- an O vacancy with added 2 H near the interface of orthorhombic HfO2(100) on amorphous SiO2, 0.3 Å into the orthorhombic HfO2 from interface 1: r2SCAN (remark: one site in one model; shallow levels aren't counted; the passivant doesn't stay bonded at the defect; includes a wider rearrangement of the stack; its depth differs with its charge) preferred charge state with E_F at the top of the valence band of orthorhombic HfO2 4 e, stable charge q for E_F at the CBM of orthorhombic HfO2 0.00 e